Simulation summary

compound, space group, method, remark, highest-frequency Γ mode without LO–TO splitting [cm^-1]
SrWON₂, Pna2₁, r²SCANh, without LO-TO splitting, 1071